{"compound": "HoMoO4F", "space_group": "No. 14", "method": "r²SCAN", "elastic stiffness constant C46 [GPa]": 4.7}
{"compound": "Ta2Ir2InSb", "space_group": "No. 122", "method": "r²SCAN", "elastic stiffness constant C11 [GPa]": 292, "elastic stiffness constant C12 [GPa]": 146, "elastic stiffness constant C13 [GPa]": 147, "elastic stiffness constant C33 [GPa]": 290, "elastic stiffness constant C44 [GPa]": 84.9, "elastic stiffness constant C66 [GPa]": 85.7}
{"compound": "Na2C6O4Br2·4H2O", "space_group": "P-1", "method": "r²SCAN+rVV10", "elastic stiffness constant C44 [GPa]": 12.5, "elastic stiffness constant C55 [GPa]": 13.9, "elastic stiffness constant C66 [GPa]": 5.5, "elastic stiffness constant C14 [GPa]": 0.1, "elastic stiffness constant C15 [GPa]": -3.0, "elastic stiffness constant C16 [GPa]": -1.9}
{"compound": "La2Pt2GeAs", "space_group": "P-6m2", "method": "r²SCAN", "elastic stiffness constant C11 [GPa]": 187, "elastic stiffness constant C12 [GPa]": 119, "elastic stiffness constant C13 [GPa]": 66.5, "elastic stiffness constant C33 [GPa]": 125, "elastic stiffness constant C44 [GPa]": 38.0}
{"compound": "Ca2PtGa", "space_group": "No. 11", "method": "r²SCAN", "elastic stiffness constant C11 [GPa]": 84.1, "elastic stiffness constant C12 [GPa]": 43.1, "elastic stiffness constant C13 [GPa]": 32.4, "elastic stiffness constant C22 [GPa]": 74.9, "elastic stiffness constant C23 [GPa]": 38.6, "elastic stiffness constant C33 [GPa]": 68.0}
{"compound": "KS3", "space_group": "No. 14", "method": "r²SCAN+rVV10", "elastic stiffness constant C46 [GPa]": -0.6}
{"compound": "Y2PdN2", "space_group": "I4/mmm", "method": "r²SCAN", "elastic stiffness constant C11 [GPa]": 298, "elastic stiffness constant C12 [GPa]": 79.1, "elastic stiffness constant C13 [GPa]": 70.9, "elastic stiffness constant C33 [GPa]": 328, "elastic stiffness constant C44 [GPa]": 54.4, "elastic stiffness constant C66 [GPa]": 111}
{"compound": "K3CaHAs2O8", "space_group": "No. 12", "method": "r²SCAN", "elastic stiffness constant C46 [GPa]": -5.4}
{"compound": "ScCr4Al8", "space_group": "No. 139", "method": "r²SCAN", "elastic stiffness constant C11 [GPa]": 234, "elastic stiffness constant C12 [GPa]": 29.7, "elastic stiffness constant C13 [GPa]": 43.6, "elastic stiffness constant C33 [GPa]": 183, "elastic stiffness constant C44 [GPa]": 85.1, "elastic stiffness constant C66 [GPa]": 75.2}
{"compound": "Sc6Ge2BiTe3", "space_group": "No. 12", "method": "r²SCAN", "elastic stiffness constant C44 [GPa]": 62.1, "elastic stiffness constant C55 [GPa]": 39.6, "elastic stiffness constant C66 [GPa]": 36.3, "elastic stiffness constant C15 [GPa]": 9.3, "elastic stiffness constant C25 [GPa]": -4.7, "elastic stiffness constant C35 [GPa]": -3.6}
{"compound": "MgZr5Co6", "space_group": "Immm", "method": "r²SCAN", "elastic stiffness constant C44 [GPa]": 71.2, "elastic stiffness constant C55 [GPa]": 78.1, "elastic stiffness constant C66 [GPa]": 70.9}
{"compound": "Ti6RhP2", "space_group": "No. 189", "method": "r²SCAN", "elastic stiffness constant C11 [GPa]": 271, "elastic stiffness constant C12 [GPa]": 110, "elastic stiffness constant C13 [GPa]": 117, "elastic stiffness constant C33 [GPa]": 213, "elastic stiffness constant C44 [GPa]": 94.6}